Crystal  Symmetry  Case  Functional  Remark  Result  measured
NbW2Mo2Si10  Fmmm  -0.8% biaxial strain in the (100) plane  PET-OMAD-S (machine-learned potential)  -  energy relative to the unstrained structure 2.715 meV atom⁻¹; mean in-plane stress σ∥ (positive = tensile) -4.146 GPa  -
WMoN2  P63/mmc  -1.5% (0001) biaxial strain  PBEsol  -  electronic density of states near the Fermi level (within about 0.2 eV) 0.354 states/eV per atom  -
Mg4SnSiO8  F-43m  -1.6% (001) biaxial strain  PBEsol  -  mass density 4.307 g cm⁻³; mean nearest-neighbor separation 1.864 Å; min. Si–1NN distance 1.693 Å; longest Si bond length in the first coordination shell 1.693 Å; strain perpendicular to the (001) plane 1.581 %  -
hexagonal gadolinia  P-3m1  under uniaxial strain of -3% in the [11-20] direction, other dimensions fixed  PBEsol  -  direction-averaged hole mass mh (harmonic mean) 1.044 m_0; largest on-site spin moment 6.775 Bohr magnetons; energy relative to the unstrained structure 10.68 meV atom⁻¹; longitudinal stress in uniaxial tension (+) or compression (−) -8.020 GPa  -
SiGe3O8  Immm  -2% biaxial strain in the (001) plane  PBEsol+D3  -  direction-averaged hole mass mh (harmonic mean) 1.274 m_0; energy relative to the unstrained structure 16.89 meV atom⁻¹; mean in-plane stress σ∥ (positive = tensile) -15.60 GPa  -
BaSrZr2O6  Amm2  +3.6% biaxial strain in the (001) plane, other dimensions held  r2SCAN  -  electron band mass 0.63 m_0  -
ZrMoP  P-62m  +1.6% biaxial (0001) strain at constant perpendicular cell length  optB88-vdW  -  DOS(EF) 0.423 states/eV per atom  -
InAlSb2  P-4m2  -  LDA  -  lattice parameter a 4.454 Å; length of lattice vector c 6.270 Å; mass density 5.144 g cm⁻³; mean nearest-neighbor separation 2.696 Å; min. In–1NN distance 2.781 Å; longest In bond length in the first coordination shell 2.781 Å  -
indium monosulfide (InS)  -  sheet, uniaxially strained by -2.4% along a shortest lattice vector  PBEsol  -  mean nearest-neighbor separation 2.506 Å; height difference Δz between the highest and lowest atoms 5.185 Å; min. S–1NN distance 2.506 Å; longest S bond length in the first coordination shell 2.516 Å; in-plane strain perpendicular to the loading direction 0.750 %  -
BTO (BaTiO3)  Amm2  -  PBEsol  -  electron band mass 0.70 m_0  BaTiO3 (phase not stated): electron mass = 10 m_e (smallest effective mass, slightly oxygen-deficient)
ScTe  P63/mmc  +3% uniaxial strain along [0001], other dimensions held  AM05  doubtful: the average over energy may be far from the value at the Fermi level itself, and can even change the other way  electronic density of states near the Fermi level (within about 0.2 eV) 0.613 states/eV per atom  -
KPtIn  F-43m  -  PW91  -  calculated Eg 0.00 eV  -
Pr2SnPb2  P4/mbm  -  PBEsol  -  electronic density of states near the Fermi level (within about 0.2 eV) 3.637 states/eV per atom; electron spin polarization in an energy window around EF 84.81 %; largest on-site spin moment 2.125 Bohr magnetons  -
Co2P  Pnma  -2.25% uniaxial strain along [001]  SevenNet-0 (machine-learned potential)  -  energy relative to the unstrained structure 3.061 meV atom⁻¹; longitudinal stress in uniaxial tension (+) or compression (−) -4.132 GPa  -
In5AlN6  P3m1  -1.5% (0001) biaxial strain  GFN1-xTB (tight binding)  -  volume 16.3 Å³ per atom  -
NaCl-type rubidium chloride  -  -  PBE+D3  -  polycrystalline Poisson's ratio ν (Hill average) 0.265; aggregate compressional wave velocity VP 2.934 km s⁻¹; polycrystalline shear wave velocity 1.659 km s⁻¹; elastic Debye temperature θD 162.8 K  Poisson's ratio = 0.295 (rock salt, 298 K, Hill average of single-crystal elastic constants, ultrasonic pulse), longitudinal speed of sound = 3.07 km/s (rock salt, 298 K, Hill average from single-crystal stiffnesses, ultrasonic pulse), transverse speed of sound = 1.62 km/s (B1, polycrystal), Debye temperature = 165 K
cubic STO  Pm-3m  +2% (001) biaxial strain  PBE  doubtful  direction-averaged hole mass mh (harmonic mean) 1.220 m_0  -
Mn2FePtNi12  Pmmm  +1% (010) biaxial strain  PBEsol  -  lattice parameter a 3.551 Å; b-axis length 6.983 Å; length of lattice vector c 7.153 Å; mass density 9.970 g cm⁻³; mean nearest-neighbor separation 2.471 Å; min. Fe–1NN distance 2.446 Å  -
ZB gallium arsenide  -  -  PBE  -  mass density 5.054 g cm⁻³; mean nearest-neighbor separation 2.490 Å; lattice parameter a 5.750 Å; average distance from the Ga site to its 4 nearest neighbors 2.490 Å  density = 5.31 g/cm³ (cubic, 298 K), a = 5.653 Å (zincblende, 300 K)
Ti3Mo3Co7  R3m  -  LDA  -  formation enthalpy -0.27 eV/atom  -
Mg2Co3Cu3C2  P-4m2  using the Mg2Co3Pt3C2 cell parameters  PBEsol  -  electronic density of states near the Fermi level (within about 0.2 eV) 0.690 states/eV per atom; electron spin polarization in an energy window around EF -1.76 %; largest on-site spin moment 0.645 Bohr magnetons  -
bismuth phosphate (BiPO4)  Cmcm  +2.25% biaxial (010) strain at constant perpendicular cell length  PET-OMat-S (machine-learned potential)  -  energy relative to the unstrained structure 8.092 meV atom⁻¹; mean in-plane stress σ∥ (positive = tensile) 3.879 GPa  -
Mo4SeS7  Cm  -  PBE+D3(BJ)  -  lattice parameter a 24.95 Å; b-axis length 3.164 Å; length of lattice vector c 5.477 Å; mass density 5.410 g cm⁻³; mean nearest-neighbor separation 2.408 Å; interaxial angle β in the conventional cell 102.7 deg  -
Ga3P2Sb  I-4m2  -  PET-OMat-S (machine-learned potential)  -  volume 23.7 Å³ per atom  -
Hg2Fe2OF6  Fd-3m  -  PBE+U  -  volume 14.0 Å³ per atom  -
Ni21B6Ge2  Fm-3m  -  PBE  -  lattice parameter a 10.46 Å  -
WMoCo6  P-6m2  +2% [11-20] uniaxial strain  EAM (force field)  -  volume 12.2 Å³ per atom  -
ZrReS3Te  P3m1  +2.4% biaxial (0001) strain at constant perpendicular cell length  PBE+D3(BJ)  -  mean nearest-neighbor separation 2.541 Å; min. Te–1NN distance 2.919 Å; longest Te bond length in the first coordination shell 2.919 Å  -
ScAgF4  R-3m  -  optB88-vdW  doubtful  direction-averaged hole mass mh (harmonic mean) 4.913 m_0  -
Ag3In4Sb  Pm  +2.25% shear strain between [100] and [010]  PBE  -  electronic density of states near the Fermi level (within about 0.2 eV) 0.362 states/eV per atom  -
SnSSe  R3m  -0.8% uniaxial strain along [1-100]  PBE  -  energy relative to the unstrained structure 0.306 meV atom⁻¹; longitudinal stress in uniaxial tension (+) or compression (−) -0.458 GPa  -
Ta5N6  P63/mcm  +4.5% biaxial (10-10) strain at constant perpendicular cell length  PBEsol  doubtful  electronic density of states near the Fermi level (within about 0.4 eV) 0.297 states/eV per atom  -